## BaAuTeF [Cmme]
r2SCAN+rVV10 results
crystallographic density D$_x$: 7.72 g cm⁻³
decomposition energy (negative if stable): 14 meV atom⁻¹
atomization energy per atom: 4.49 eV per atom

## AlRh<sub>4</sub>Tm [#139]
r2SCAN meta-GGA results
crystallographic density D$_x$: 11.22 g cm⁻³
decomposition energy (negative if stable): 29 meV atom⁻¹
DOS at E$_F$: 0.68 per eV per atom

## Li$_2$AuP [F$\bar{4}$3m]
r2SCAN meta-GGA results
crystallographic density D$_x$: 7.13 g cm⁻³
decomposition energy (negative if stable): 106 meV atom⁻¹
DOS at E$_F$: 0.02 per eV per atom

## MnI$_2$ [I$\bar{4}$2d]
r2SCAN+rVV10 results
crystallographic density D$_x$: 4.48 g cm⁻³
atomization energy per atom: 2.89 eV per atom
experiment: MnI2 (P-3m1): cohesive energy = 2.64 eV per atom (heats of formation); MnI2 (hexagonal, P-3m1): density = 5.04 g/cm³ (298 K)